{"formula": "palladium titanium oxide (PdTi2O6)", "sg": "P21/c", "case": "nonmagnetic calculation", "xc": "r2SCAN meta-GGA", "density ρ [g/cm^3]": 5.27, "crystal binding energy relative to isolated atoms [eV/atom]": 5.74}